Calculated properties

- amorphous InGaZnO4 quenched at 3 K/ps, In atom (bonded to 5 O at 2.05 to 2.22 Å), pristine structure from quench run 7: r2SCAN with semicore states (remark: such values missed their lab check, which had only other elements; a learned potential made the glass) quadrupole coupling C_Q of ¹¹⁵In 110 MHz